DFT results

We ran HSE on Al3CoIrRh [P4mm] (remark: doubtful: it includes the strain energy of another functional's geometry) and found that its ΔH_f is -1.04 eV atom⁻¹.

We ran r2SCAN+D3(BJ) on germylpotassium [P2_1/m] (remark: doubtful: it includes the strain energy of another functional's geometry) and found that its ΔH_f is -0.18 eV atom⁻¹.

When AlHf8 [I4/mmm] is calculated with PET-OMat-S (machine-learned potential), the ΔH_f is -0.06 eV atom⁻¹.

We ran PET-OMat-S (machine-learned potential) on Ag5Sn [Cmmm] and found that its ΔH_f is -0.01 eV atom⁻¹.

When SiTiZr [I4/mmm] is calculated with PET-OMAD-S (machine-learned potential), the ΔH_f is -0.84 eV atom⁻¹.

We ran PET-OMat-S (machine-learned potential) on TiSiNbGe3 [C2] and found that its ΔH_f is -0.41 eV atom⁻¹.

When scandium sesquiselenide [P2_1/m] is calculated with DFT-LDA (remark: doubtful: it includes the strain energy of another functional's geometry), the ΔH_f is -1.68 eV atom⁻¹.

When Au3Ag4 [Immm] is calculated with GGA-PBEsol, the ΔH_f is -0.05 eV atom⁻¹.

When Ni3Si4Ti2 [P-3m1] is calculated with r²SCAN, the ΔH_f is -0.41 eV atom⁻¹.

When Cd2GePSb3Sn [P1] is calculated with MS-PBEl, the ΔH_f is 0.00 eV atom⁻¹.

We ran DFT-LDA on Se5TeY5 [C2/m] (remark: doubtful: it includes the strain energy of another functional's geometry) and found that its ΔH_f is -1.81 eV atom⁻¹.

When Cd3MgSTe3 [R3m] is calculated with PET-OMat-S (machine-learned potential), the ΔH_f is -0.58 eV atom⁻¹.

When AsBNb2 [P6_3/mmc] is calculated with SevenNet-0 (machine-learned potential), the ΔH_f is -0.74 eV atom⁻¹.

When MgSr4Zn3 [I4/mmm] is calculated with HSE (remark: doubtful: it includes the strain energy of another functional's geometry), the ΔH_f is -0.10 eV atom⁻¹.

When AsBa2PRu2 [Imma] is calculated with r2SCAN+SOC, the ΔH_f is -0.88 eV atom⁻¹.

We ran HSE on Cu2S3Si [Cmc2_1] and found that its ΔH_f is -0.58 eV atom⁻¹.

When WGe2 [P6222] is calculated with r²SCAN, the ΔH_f is 0.22 eV atom⁻¹.

When pyrite-type ruthenium disulphide is calculated with GGA-PBEsol, the ΔH_f is -0.72 eV atom⁻¹. Measurements on it find a formation enthalpy of -49.2 kcal/mol, or -0.711 eV/atom (298 K).

We ran HSE on LaPdPt2Si2 [P-3m1] (remark: doubtful: it includes the strain energy of another functional's geometry) and found that its ΔH_f is -1.11 eV atom⁻¹.

We ran MS0 on AsHf3P [Cmcm] (remark: doubtful: it includes the strain energy of another functional's geometry) and found that its ΔH_f is -0.80 eV atom⁻¹.

When Ag2AlCu2Ti [Amm2] is calculated with r²SCAN, the ΔH_f is -0.08 eV atom⁻¹.

When Ba5Sr4 [I4/mmm] is calculated with GAM (remark: doubtful: it includes the strain energy of another functional's geometry), the ΔH_f is 0.01 eV atom⁻¹.

We ran HSE on YCo2P2 [P4/nmm] (remark: doubtful: it includes the strain energy of another functional's geometry) and found that its ΔH_f is -0.94 eV atom⁻¹.

When a 2D sheet of Hf2S2SeTe is calculated with GGA-PBEsol, the ΔH_f is -1.32 eV atom⁻¹.